## LaZn2In (Pmma), (001) surface, 7.7 Å film
GAM results
work function: 3.36 eV

## cubic calcium metasilicate perovskite (Pm-3m), Sn incorporated on the Si sublattice, 1 in 8
HSE06 results
remark: doubtful: it includes the strain energy of another functional's geometry
substitutional energy: 4.78 eV

## monoclinic ZnSrC2N4 (P2_1/m), neutral Sr vacancy, 32-atom cell, from the pure elements
r²SCAN results
E_form: 8.45 eV

## rhombohedral BiScBa2O6 (R-3), Cl incorporated on the O sublattice, 1 in 18
HSE06 results
remark: doubtful: it includes the strain energy of another functional's geometry
substitutional energy: 2.01 eV

## tetragonal Ni8Ca (I4/mmm), neutral N interstitial, 27-atom cell
PBEsol results
DOS within ~0.4 eV of E_F: 1.517 states/eV per atom
spin polarization P close to the Fermi level: -39.20 %
net μ_spin per cell: 7.929 Bohr magnetons
largest atomic spin magnetic moment: 0.508 Bohr magnetons

## tetragonal dichromium boride
PBEsol+DMFT results
largest persistent d-electron local moment in the paramagnet: 0.198 Bohr magnetons
largest equal-time local magnetic moment of any d shell: 1.911 Bohr magnetons
quasiparticle mass enhancement: 1.250

## WRh4Pt4 (I4/mmm), (001) surface, 3.9 Å film
r²SCAN results
remark: doubtful
DOS within ~0.2 eV of E_F: 0.922 states/eV per atom

## rhombohedral NiPdMn2Sb2 (R3m), vanadium incorporated on the Mn sublattice (4-fold site), under +2% of biaxial strain in the (0001) plane ({111} on the underlying cubic axes), 25% V
PBEsol results
lattice parameter a: 4.294 Å
lattice parameter c: 20.43 Å
mean distance between the dopant and its 4 nearest neighbours: 2.581 Å
per-atom volume change ΔV/V_0: 0.028 %

## WNbS3Se, Sb incorporated on the Se sublattice in a sheet, 1 in 6
HSEsol+SOC results
DOS within ~0.4 eV of E_F: 0.285 states/eV per atom

## Mo4C3Si (Pmm2), In substituting for Si, 1 in 4
r2SCAN+SOC results
remark: doubtful: it includes the strain energy of another functional's geometry
substitutional energy: 4.47 eV

## Cd2Zn2S3Se (R3m), Sb substituting for Cd (site 1 of 2), 1 in 8
r²SCAN results
lattice parameter a: 4.013 Å
lattice parameter c: 40.53 Å
per-atom volume change ΔV/V_0: 1.446 %

## CaAl2B2O7 (R-3c)
PBEsol results
E_f: -2.92 eV/atom